DFT results

compound & space group & case & method & remark & substitution energy [eV] \\
\hline
monazite-type CaSO4 & P21/c & Te substituting for S, 1 in 4 & revTPSS & doubtful: it includes the strain energy of another functional's geometry & 3.37 \\
Cu$_2$CdSiS$_2$Te$_2$ & Fmm2, orthorhombic & substitutional Sb on the Te site (Sb$_{\mathrm{Te}}$), sublattice concentration 1/8 & PET-OMat-S (machine-learned potential) & - & 0.84 \\
L12-ordered CoPt$_3$ & - & substitutional Mn on the Pt site (Mn$_{\mathrm{Pt}}$), sublattice concentration 1/24 & PBEsol & - & -0.44 \\
ordered Cd$_{0.25}$Hg$_{0.75}$S$_{0.25}$Te$_{0.75}$ & Amm2, orthorhombic & substitutional Sb on the S site (Sb$_{\mathrm{S}}$), sublattice concentration 1/4 & HSE06 & - & 1.20 \\
BaLaTe2 & R3m & Sr substituting for Ba, 1 in 7 & MS-PBEl & doubtful: it includes the strain energy of another functional's geometry & 0.32 \\
TiMoAl$_4$ & I-4m2, tetragonal & substitutional vanadium on the Mo site, sublattice concentration 1/4 & r2SCAN & - & -0.16 \\
zinc-blende GaN & F-43m & Cl substituting for N, 1 in 16 & r2SCAN & doubtful & 4.80 \\
AuCu$_3$ & I4/mmm, tetragonal & substitutional Li on the Cu site (Li$_{\mathrm{Cu}}$) (site 1 of 2), sublattice concentration 1/24 & r2SCAN+SOC & doubtful: it includes the strain energy of another functional's geometry & -0.61 \\
La$_2$AsSe & I4$_1$/amd, tetragonal & substitutional Sb on the As site (Sb$_{\mathrm{As}}$), sublattice concentration 1/8 & PET-MAD-S 1.6 (machine-learned potential) & - & 0.91 \\
BiIO$_4$ & Pca2$_1$, orthorhombic & substitutional Se on the O site (Se$_{\mathrm{O}}$) (site 2 of 4), sublattice concentration 1/16 & LDA & doubtful: it includes the strain energy of another functional's geometry & 3.40 \\
Mg$_4$AlSn & P4/mmm, tetragonal & substitutional Hg on the Al site (Hg$_{\mathrm{Al}}$), sublattice concentration 1/4 & PET-OMat-S (machine-learned potential) & - & -0.82 \\
PtZn$_7$ & Fm-3m, cubic & substitutional Au on the Pt site (Au$_{\mathrm{Pt}}$), sublattice concentration 1/4 & optB88-vdW & doubtful: it includes the strain energy of another functional's geometry & 1.03 \\
Ge$_3$N$_4$ & I4$_1$/amd, tetragonal & substitutional Bi on the Ge site (Bi$_{\mathrm{Ge}}$) (4-fold site), sublattice concentration 1/12 & r2SCAN & - & 4.02 \\
ordered PbZr$_{0.5}$Ti$_{0.5}$O$_3$ & Cm, monoclinic & substitutional Y on the Zr site (Y$_{\mathrm{Zr}}$), sublattice concentration 1/4 & r2SCAN & - & 2.78 \\
ScFe6Ga6 & C2/m & Si substituting for Ga (site 2 of 3), 1 in 12 & PBEsol & doubtful: it relaxed to a cell whose proportions differ from the given one's by over 8% & -0.40 \\
ordered In$_{0.375}$Ga$_{0.25}$Al$_{0.375}$As & Cm, monoclinic & substitutional Sn on the Al site (Sn$_{\mathrm{Al}}$) (site 1 of 3), sublattice concentration 1/9 & rev-vdW-DF2 & doubtful: it includes the strain energy of another functional's geometry & 1.37 \\